At the transition-state theory on rev-vdW-DF2//r2SCAN+rVV10 level, the reaction Hhfac → hfac* + H* (by O-H scission, opening one of the surface's Si-O bonds; Hhfac = hexafluoroacetylacetone (enol)) on amorphous SiO2 with a methylated surface, used as a model of SiOCH, having 2.8 Si-CH3 and 1.4 OH per square nanometer (1.45 nm² supercell, gas pressure 10 Pa) (remark: this method missed its lab check on sticking probabilities; one patch of a glass that a learned potential made; the product can fall back, so it assumes a further step that takes 1 s; the slab may have a lower form; with estimated vibrations) shows a log10 of the net rate per site in s⁻¹, ignoring competing reactions (150 °C) of -19.7, a log10 of the net rate per site in s⁻¹, ignoring competing reactions (250 °C) of -18.7, a log10 of the net rate per site in s⁻¹, ignoring competing reactions (350 °C) of -18.1 and a log10 of the net rate per site in s⁻¹, ignoring competing reactions (450 °C) of -17.6.